Calculated properties

LiEuSb (P6_3/mmc, #194) by r2SCAN meta-GGA → net spin moment 2.33 μ_B/atom
ThNCl (P4/nmm) by r2SCAN+D4 → cell volume per atom 19.3 Å³ per atom